## the reaction CH2CHCHCH2O* → CH2CHCCH2O* + H* on Ru(10-11)
optB88-vdW//rev-vdW-DF2 results
remark: not checked against measurements
reaction energy E_rxn, non-interacting separate adsorbates: -0.43 eV

## bare Mo(110), reaction InCp → In* + C5H5* (InCp = (cyclopentadienyl)indium), 1.12 nm² cell
optB88-vdW//r²SCAN+rVV10 results
remark: not checked against measurements
reaction energy before product desorption, relative to the separated reactants: -3.40 eV